When Ga3AlP3As in Cm is calculated with PBEsol+D3(BJ), the computed band gap is 1.4 eV.

We ran HSE on Bi2Te2ClI in P3m1 and found that its computed band gap is 1.4 eV.

When rhombohedral KRbCd₂O₃ in R3̄m (pressure: 1 GPa) is calculated with GGA-PBE, the atomic volume is 27 Å^3/atom.

We ran GGA-PBEsol on cubic Mg₃NH₃ in Pm3̄m and found that its density is 2.031 g/cm³, its mean NN distance is 2.095 angstrom, its lattice constant a is 4.189 angstrom and its mean N-site bond distance (CN = 6) is 2.095 angstrom.